Calculated properties

| compound | symmetry | system | theory | remark | result |
|---|---|---|---|---|---|
| Li$_{4}$Ba$_{3}$Sn$_{8}$ | C2/m, monoclinic | - | r²SCAN with spin–orbit coupling | The undoped crystal's own electrons and holes change the coefficient by 10 μV/K or more up to 10²⁰ per cm³ at 300 K, up to 10²¹ at 600 K and up to 10²¹ at 900 K, and the second set's often at heavier doping and lower temperature too. Those values, of which some even have their sign reversed, hang on the overlap, and on giving electrons and holes the same relaxation time. r2SCAN can close a real gap. HSE06 gives these bands no gap | 300 K undoped thermopower along the axis of second-highest σ -11 μV K⁻¹; 600 K undoped thermopower along the axis of second-highest σ -12 μV K⁻¹; 900 K undoped thermopower along the axis of second-highest σ -4 μV K⁻¹ |
| zinc-blende GeSi | F-43m | W on Ge's site | hybrid DFT (HSE06) | - | zero-phonon line energy E$_{ZPL}$ for capture of a hole by the defect with charge -1 0.78 eV; relaxation energy for hole capture in charge state -1 0.12 eV; average phonon energy for hole capture in charge state -1 42 meV; luminescence band maximum for radiative capture of a hole by the defect with charge -1 0.66 eV; luminescence band width at 300 K for capture of a hole by the defect with charge -1 0.21 eV |
| Cu(111) on LiTaO3(11−20) (lithium niobate structure) | - | - | r²SCAN+rVV10 | this method failed a lab check: a work of adhesion's change between two substrates | work of separation 0.73 J/m2; work of adhesion W$_{ad}$ (at most 2γ_metal) 0.73 J/m2; equilibrium wetting angle θ$_{eq}$ 127 deg |
| CoIrGa$_{2}$ | P4/mmm, tetragonal | - | r²SCAN with spin–orbit coupling | - | orbital magnetic moment of cobalt with spins along c 0.043 μ_B; cobalt orbital moment m$_{orb}$ for S ∥ a 0.039 μ_B |
| FeRu$_{2}$Rh$_{9}$ | P4/mmm, tetragonal | - | r²SCAN with spin–orbit coupling | - | iron orbital moment m$_{orb}$ for S ∥ a 0.062 μ_B; ruthenium orbital moment m$_{orb}$ for S ∥ a 0.013 μ_B; μ$_{orb}$ of Fe (spins ∥ b) 0.067 μ_B |
| LaGd$_{2}$Mg$_{3}$Ir$_{2}$Pt | Amm2, orthorhombic | - | DFT (r2SCAN) | - | principal component of the electric field gradient at the platinum site 7.52 ×10²¹ V/m²; EFG asymmetry (Pt) 0.62 |
| CrAlSi | Fdd2, orthorhombic | - | r²SCAN with spin–orbit coupling | - | orbital magnetic moment of chromium with spins along c 0.015 μ_B; chromium orbital moment m$_{orb}$ for S ∥ a 0.015 μ_B |
| LaMn$_{2}$Ir$_{3}$ | P6/mmm, hexagonal | - | r²SCAN with spin–orbit coupling | - | MAE per unit volume -18.1 MJ/m³; MCA energy -5.9 meV per magnetic atom |
| HfMo$_{2}$(100)/Cd$_{2}$GeAs$_{4}$(001) contact | - | - | r²SCAN+rVV10 with HSE06 band edges | this method failed a lab check: a barrier's change between two metals on one substrate | n-type barrier height 0.49 eV; p-type barrier height 0.24 eV |
| TaCoAl | P$\bar{6}$2m, hexagonal | - | DFT (r2SCAN) | - | spin-wave stiffness constant D 474 meV Å²; exchange stiffness A 4.5 pJ/m |
| orthorhombic Ru$_{2}$Si$_{3}$ | - | - | r²SCAN with spin–orbit coupling | The undoped crystal's own electrons and holes change the coefficient by 10 μV/K or more up to 10¹⁸ per cm³ at 900 K, and the second set's often at heavier doping and lower temperature too. Those values hang on the gap, and on giving electrons and holes the same relaxation time. HSE06 gives these bands a gap of 1.08 eV | intrinsic Seebeck coefficient along the c axis at 300 K -87 μV K⁻¹ |
| Fe$_{2}$CoInN | P4/mmm, tetragonal | - | r²SCAN with spin–orbit coupling | - | orbital magnetic moment of iron with spins along c 0.019 μ_B; iron orbital moment m$_{orb}$ for S ∥ a 0.048 μ_B; cobalt orbital moment m$_{orb}$ for S ∥ a 0.035 μ_B |
| AgGa(SeO$_{4}$)$_{2}$ | C2/m, monoclinic | at 300 K | DFT (r2SCAN) | - | frequency at which the normalised accumulated lattice thermal conductivity reaches 50% 99 cm^-1 |
| Ca$_{2}$Pt$_{2}$Sn | C2/c, monoclinic | - | DFT (r2SCAN) | - | principal component of the electric field gradient at the platinum site 31.4 ×10²¹ V/m²; EFG asymmetry (Pt) 0.69 |
| CoRh$_{6}$Zn | C2/m, monoclinic | - | r²SCAN with spin–orbit coupling | - | MAE per unit volume 0.17 MJ/m³; MCA energy 0.11 meV per magnetic atom |
| Ca$_{2}$Au$_{6}$Si | Fm$\bar{3}$m, cubic | - | DFT (r2SCAN) | - | principal component of the electric field gradient at the gold site -13.7 ×10²¹ V/m²; EFG asymmetry (Au) 0.00; magnitude of the Au quadrupole coupling constant 182 MHz; highest-frequency Au NQR line 90.9 MHz |
| ordered Ga$_{0.875}$Al$_{0.125}$Sb | F$\bar{4}$3m, cubic | Sb on the Al site (Sb$_{\mathrm{Al}}$) | DD-RSH-CAM | further charges may be stable | (2+/1+) charge transition level above the VBM 0.43 eV; (2+/1+) charge transition level below the CBM 0.59 eV; (1+/0) charge transition level above the VBM 0.79 eV; donor ionization energy (1+/0) 0.24 eV |
| gadolinium oxide (110)/lead sulfide (100) heterojunction | - | - | r²SCAN+rVV10 with HSE06 band edges | 4f levels left out; this method missed its lab check | conduction band offset ΔE$_{c}$ (positive if lower in PbS) 2.46 eV |
| SrPtIn4 | Pmma | - | DFT (r2SCAN) | - | principal component of the electric field gradient at the platinum site -4.97 ×10²¹ V/m²; EFG asymmetry (Pt) 0.91 |
| CaIn$_{2}$P$_{2}$(0001)/SrMg$_{2}$Bi$_{2}$(0001) heterojunction | - | - | r²SCAN+rVV10 with HSE06 band edges | this method missed its lab check | valence band offset ΔE$_{v}$ (positive if lower in SrMg$_{2}$Bi$_{2}$) -0.31 eV |
| orthorhombic Ca$_{2}$Si | - | substitutional N impurity at the Si site (N$_{\mathrm{Si}}$) | hybrid DFT (HSE06) | - | (1+/0) charge transition level above the VBM 0.17 eV; donor ionization energy (1+/0) 0.53 eV |
| CrMnFeGe | I-4m2 | - | DFT (r2SCAN) | - | free-carrier plasma frequency 3.16 eV; √⟨v_F²⟩ 2.97 ×10⁵ m/s; ρλ 15.9 ×10⁻¹⁶ Ω m²; minimum plasma energy ħω_p 2.75 eV; plasma frequency along the direction where it is highest 3.35 eV; resistivity–mean free path product along the best axis 13.2 ×10⁻¹⁶ Ω m² |
| ZrAu$_{2}$Zn$_{6}$ | C2/m, monoclinic | - | DFT (r2SCAN) | - | principal component of the electric field gradient at the gold site 13.2 ×10²¹ V/m²; EFG asymmetry (Au) 0.79 |
| MnSnSb | Fmmm, orthorhombic | - | r²SCAN with spin–orbit coupling | - | MAE per unit volume 1.97 MJ/m³; MCA energy 0.80 meV per magnetic atom |